DFT results

formula  space group  case  theory  result
Be<sub>3</sub>HgS<sub>2</sub>Se<sub>2</sub>  Pmm2  +2% biaxial strain in the (010) plane, other dimensions held  r2SCAN  orientationally averaged effective hole mass (harmonic average) 0.691 m0; energy relative to the unstrained structure 8.337 meV atom⁻¹; average of the two in-plane principal stresses (tension taken as positive) 3.580 GPa
ordered Hf<sub>0.25</sub>Zr<sub>0.75</sub>O<sub>2</sub>  P-4m2  +2.4% uniaxial strain along [110]  AM05  atomic volume 11.2 Å^3/atom
Zr2O3S  Pmm2  +2% biaxial strain in the (001) plane, other dimensions held  PBE  energy relative to the unstrained structure 10.20 meV atom⁻¹; average of the two in-plane principal stresses (tension taken as positive) 4.957 GPa
ordered W<sub>0.25</sub>Mo<sub>0.75</sub>  P2/m  +4.5% uniaxial strain along [100], other dimensions held  rVV10  D(E) averaged from about 0.2 eV below to about 0.2 eV above E<sub>F</sub> 0.604 states/eV per atom; average v<sub>F</sub> 6.473 10⁵ m/s; energy relative to the unstrained structure 37.10 meV atom⁻¹; σ (uniaxial, tension positive) 15.57 GPa